Compound  Symmetry  Case  Theory  Remark  Result
BF₃ adsorbed on monolayer WS₂ (freestanding)  -  molecular adsorbate, areal density 0.72 nm⁻²  r2SCAN+rVV10  -  energy cost of deforming the surface to its adsorbed geometry 0.00 eV; adsorbate contribution to the deformation energy 0.01 eV; interaction energy (E_int) of the distorted fragments, adsorbate and surface -0.27 eV; adsorption energy contribution from nonlocal vdW correlation -0.15 eV; ΔZPE_ads 0.01 eV; highest adsorbate harmonic frequency 1438 cm⁻¹
MgZnO2 (Pmc21) with Nb on 6.25% of the Zn sites (1.3×10²¹ cm⁻³)  -  ordered alloy, periodic array of neutral dopants, at the undoped r2SCAN lattice, no spin-orbit coupling  r²SCAN  the same calculation in HSE06 missed its lab check  E_F − E_VBM 3.733 eV; increase in the optical absorption threshold energy 1.084 eV; optical effective mass of electrons m*_opt 0.523 m0; Drude plasma frequency 1.87 eV
SiHI2 adsorbed on Si-terminated C54-TiSi2(111) precovered with 3.9 (Cp) per nm²  -  periodic surface cell of 1.82 square nanometres  r2SCAN+rVV10//rev-vdW-DF2  the same calculation in rev-vdW-DF2 missed its lab check on clean surfaces; the layer rearranges into a higher form than its reference, and a lower one may exist; an adsorbed state may be short-lived; the layer has a lower arrangement that the search missed  E_f [HI(g)/SiH₄(g)/H₂(g) reference] -1.24 eV
rutile (titanium dioxide)  -  point defect Mg_Ti  HSE06  -  Mg displacement from the ideal lattice site, charge state 0 0.17 Å
InGaZnO₄ (amorphous, bare surface)  -  surface In atom (bonded to 3 O, and to N of the adsorbate; 1.0 Å below the adsorbate-free surface's top heavy atom) beside the adsorbed product of the step Hf(NMe2)3* → Hf(NMe2)2* + NMe2* (earlier: Hf(NMe2)4 dissociates at its bond to NMe2), areal coverage of 0.86 per square nanometer  r2SCAN on r2SCAN+rVV10 geometries  one small patch, and a learned potential made the glass; the product may have lower forms  Bader effective charge of indium in the ground state 1.83 e; Q_Bader of In (final state, incl. core-hole charge) 2.25 e
NH₂/TiC(100) adsorption system with a bare substrate  -  molecular adsorbate, areal density 0.82 nm⁻²  RPBE  the same calculation in r2SCAN+rVV10 missed its lab check  adsorption energy (negative if bound) -1.83 eV
indium zinc oxide (amorphous, 1 In per 2 Zn)  -  O atom (bonded to 2 In and 2 Zn at 1.97 to 2.23 Å), quenched sample no. 6, free of defects  LAK on r2SCAN geometries  such values missed their lab check; a learned potential made the glass  nuclear quadrupole coupling constant C_Q of ¹⁷O 1.91 MHz
clean Cu₂O(111) slab  -  C atom (in C5H8N2; bonded to 2 N, and to O of the surface) of reacted 1,3-dimethylimidazol-2-ylidene (turned into C5H8N2O (with O from the slab, with no bond to the surface)), areal coverage of 0.81 per square nanometer  r2SCAN+rVV10  another termination may be more stable; the surface is metastable, as it has a lower form; includes a rearrangement of the slab; other products may be lower  carbon–nitrogen bond length 1.36 Å; C–O bond length to the surface 1.26 Å; height h above the top non-H atom of the adsorbate-free slab 1.9 Å
molybdenum monocarbide  P6̄m2  point defect Ir_C  r²SCAN  -  net Bader charge of iridium -0.70 e; μ(Ir) 0 μB; relaxation volume 15.7 Å³; shortest Ir-Mo interatomic distance 2.31 Å; shortest Ir-C interatomic distance 2.33 Å
AlN, layered hexagonal, buckling suppressed by constraint, cation-site dopants Mg (16.7%) and Si (16.7%)  -  ε_xx = ε_yy = -1% referred to the wurtzite phase's (0001) plane, one SQS realization, Al₃₂Mg₈Si₈N₄₈  r2SCAN+rVV10  -  V/N_cation 18.72 Å³; c/a axial ratio 1.472; in-plane film stress, averaged over the two in-plane directions (tensile > 0) -35.6 GPa
Ge(001)-(2×1) with all other surface sites capped by H  -  reaction B2H6(g) → BH3* + BH3(g) (dissociative adsorption; one BH3 stays on the Ge atom) at the two atoms of one dimer (bare Ge and bare P), 2.56 nm² simulation cell  HSE06-D3(BJ)//r2SCAN+rVV10  r2SCAN+rVV10 missed its lab check on barriers; a lower path may exist; no saddle was found  E_a (relative to the adsorbed state) 1.65 eV
a-InGaZnO (In:Ga:Zn = 10:1:1)  -  In atom (with a share of the trapped electrons; neighbours O at 2.17, 2.17, 2.21 and 2.22 Å; nearest metal In at 2.96 Å; 1.8 Å from the defect) at an O vacancy holding one H (charge -1; as H on metal; the missing O was bonded to 3 In; nearest metals In at 1.8 Å, In at 2.2 Å, In at 2.2 Å, In at 2.9 Å and In at 3.6 Å)  r²SCAN  a learned potential made the glass; it may ionize in a larger cell; metals trap two of the electrons, and in HSE06 such forms are almost never as stable as charge +1  defect-induced increase in the s-electron population of the atom's sphere 0.09
gaseous W(CH3O)(CH3)5  -  -  ωB97X-D3(BJ)  -  total dipole moment 2.24 D
dicobalt silicide  Pnma  Co randomly substituted for Si, defects on 6.2 out of 100 sites in the crystal or 19% of silicon positions, ferromagnetic start, no atomic motion, orientational average, majority and minority spins conducting in parallel  PBEsol + Kubo-Greenwood  may be somewhat high, as the method gives the perfect crystal a resistivity too; spin mixing could raise it; unreliable and perhaps mostly an artifact, as the method gives even the perfect crystal a sizable resistivity; the host has few or slow carriers, so it may be off severalfold; functionals differ widely on it; any ferromagnetism of this host is weak, and may not be real  residual electrical resistivity 96.9 μΩ-cm; specific residual resistivity of the defects ρ_0/c 16 μΩ cm per % of sites
Ga-N bond breaking by HCl(aq) in GaN modeled as a GaF₂(H₂O)-NHGa(OH)₂(H₂O) cluster  -  microsolvated by 3 additional H2O, c(preassociated etchant) = 1 mol/L, entering ligand first adds to the metal center  ωB97M-V/C-PCM//B3LYP-D4  this method missed its lab check; includes the metal's uptake of water; the metal may hold too few waters; forms with a further bridge, which can be much lower, were left out  ΔG_RC relative to isolated reactants (T = 25 °C) -56.4 kJ mol⁻¹; G(TS1) − G(separated reactants) for Ga–Cl formation at 25 °C -25.7 kJ mol⁻¹; intermediate free energy referenced to the free reactants (bond not yet broken, entering group other than water bonded to the metal, 25 °C) -46.7 kJ mol⁻¹; ΔG‡ of the second TS (Ga–N scission with H transfer, 25 °C) measured from the separated reactants 1.1 kJ mol⁻¹; product-complex free energy at 25 °C, referenced to the free reactants -66.0 kJ mol⁻¹
monoclinic gallium oxide  -  point defect Rh_Ga, charge +2, spin 1, on the Ga site with 6 O at a mean 2.00 Å, about Cs symmetry, nucleus: Ga with 6 O at 1.91 to 2.10 Å, 3.12 Å from the atom with the most spin, mean of 2 alike  DD-PBE0 on HSE06 geometries  -  ⁶⁹Ga quadrupole coupling constant 16.3 MHz; spin-up minus spin-down electron count in the atom's Voronoi cell -0.003 electrons
4H-silicon carbide  P6₃mc  Cl_C-Fᵢ pair, C(k) site, total magnetization 0 μ_B (q = +2) and 1 μ_B (q = +1)  r²SCAN  such barriers missed their lab check, and real ones can be far lower  Marcus barrier for electron capture in charge state +2 0.06 eV; classical hole trapping barrier from configuration-coordinate potential energy curves, defect charge +1 before capture 0.64 eV; non-radiative hole-capture barrier by Marcus theory, starting from charge state +1 0.86 eV
α-cristobalite SiO₂(101) slab with 4.9 single Si–OH groups per square nanometer of surface  -  reaction O-SiMe2(OMe)* + H2O → O-SiMe2(OH)* + MeOH (co-reactant's ligand exchange; following O-H* + SiMe2(OMe)2 → O-SiMe2(OMe)* + MeOH; the grafted Si is bonded to one O of the surface), computational cell spanning 1.63 nm^2  transition-state theory on r2SCAN+rVV10  this method missed its lab check on barriers; a higher saddle may lie on the way  log10 of the gas-surface reaction rate per available site (s⁻¹) at a reactant partial pressure of 1 Torr and 100 °C -5.0; log10 of the gas-surface reaction rate per available site (s⁻¹) at a reactant partial pressure of 1 Torr and 200 °C -3.7; log10 of the gas-surface reaction rate per available site (s⁻¹) at a reactant partial pressure of 1 Torr and 300 °C -2.9; log10 of the gas-surface reaction rate per available site (s⁻¹) at a reactant partial pressure of 1 Torr and 400 °C -2.3; common logarithm of the rate coefficient in s⁻¹ for reaction from the adsorbed state at T = 100 °C -4.0; common logarithm of the rate coefficient in s⁻¹ for reaction from the adsorbed state at T = 200 °C -0.7
aqueous-phase OH⁻ attack cleaving the B–O linkage of a B(OH)₂-OSi(OH)₃ cluster representing borosilicate glass  -  no further explicit solvent waters, etchant at 1 M, associative pathway  PBE0-D3(BJ)/SMD//B3LYP-D4  this method missed its lab check; with so few waters the barrier may be far off  Gibbs free energy barrier at 25 °C (largest rise from the reactants or any preceding minimum) 56.4 kJ mol⁻¹; per-bond log10 TST rate (rate in s⁻¹) for 1 M etchant at T = 25 °C 2.9
hydroxylated m-HfO₂(1̄11) surface (OH coverage: 2.3 nm⁻² terminal, 2.3 nm⁻² bridging)  -  band of the bend of OH bonded to two Hf (the lower in wavenumber of 2 such; one mode per cell) at the reacting site before the step O-H* + InMe3 → O-InMe2* + CH4, slab model with a cell area of 1.3 nm²  r2SCAN+rVV10  such values missed their lab check in r2SCAN+rVV10  harmonic frequency ω 943 cm⁻¹; harmonic band position after H → D exchange 686 cm⁻¹
bare bixbyite Sc₂O₃(111) surface  -  top Sc atom (originally bonded to 5 O) carrying 2 OCH3 (the surface has 2 H on its O atoms), in-plane supercell area: 1.67 nm2  r2SCAN+rVV10  a state may be metastable  Bader charge of the Sc atom 2.06 e; net Bader charge of all ligands -1.54 e; Δz(Sc), outward positive -0.07 Å; shortest bond length between the Sc atom and the surface 1.97 Å; number of bonds anchoring the scandium atom to the surface that remain 3
Zn₂SnO₄ (P₄₁₂₂) with 12.5% Ta substitution for Zn (3.1×10²¹ cm⁻³)  -  uncharged dopants in a regular array, each next to 6 oxygen atoms, r2SCAN lattice as before doping, point symmetry 1 at the dopant, SOC ignored  TASK on r2SCAN geometries  not checked against measurements; its carriers are neither clearly free nor bound  centroid of the minority-spin Ta d resonance in the conduction band, measured from the valence band maximum 6.04 eV; minimum energy of the minority-spin Ta d band within the conduction band, measured from the valence-band edge 5.26 eV; minority-spin Ta d CB-resonance top, E − E_VBM 6.85 eV; fractional occupation of the conduction-band Ta d level in the minority spin channel 0.0 %; Ta-projected weight of the minority-spin Ta d level within the conduction band 48 %
indium zinc oxide (amorphous, 1 In per 5 Zn)  -  Zn atom (bonded to 4 O; 2.03 Å from the defect) at an O vacancy (charge +2; the missing O was bonded to 2 In and 2 Zn; nearest metals Zn at 2.0 Å, In at 2.4 Å, Zn at 2.6 Å, In at 2.9 Å and Zn at 3.3 Å)  HSE06 on r2SCAN geometries  such values missed their lab check; a learned potential made the glass  ⁶⁷Zn C_Q 24.9 MHz
a bilayer of SnSSe (Se-Sn-S from the bottom) on ZrSe2 in AbC AbC stacking  -  sites lettered from the bottom, anions in capitals, strained to a common lattice  HSE06 on r2SCAN+rVV10 geometries  not checked against measurements  computed VBM–CBM gap 1.02 eV